Computed values

Task: estimate the r2SCAN+rVV10 result for Zn_5/ML-MoSe$_2$ (ML = monolayer) (energetically preferred 3D or upright adsorption geometry).
Answer: minimum Zn–Zn distance within the cluster 2.55 Å, shortest bond length to surface Se 3.01 Å, Bader net charge on the supported cluster (positive = electron-deficient) 0.32 e, cluster net spin magnetic moment from Hirshfeld analysis 0.0 μB and energy to detach the cluster from the support with its shape held frozen (positive if bound) 0.92 eV

Q: What does GGA-PBEsol give for a 5-atom zinc nucleus on clean θ-TaN(0001) (Ta-terminated) (lowest in energy among the flat-lying isomers)?
A: The minimum Zn–Zn distance within the cluster is 2.59 Å, the shortest bond length to surface Ta is 2.53 Å, the Bader net charge on the supported cluster (positive = electron-deficient) is -1.06 e, the cluster net spin magnetic moment from Hirshfeld analysis is 0.0 μB and the energy to detach the cluster from the support with its shape held frozen (positive if bound) is 9.63 eV.